With GFN1-xTB (tight binding), we obtain for a nanosheet of Pt₃SeS₅ (in-plane strain: +0.75%, biaxial) a strain energy of 1.005 meV/atom and an average in-plane stress (tensile positive) of 0.563 N/m.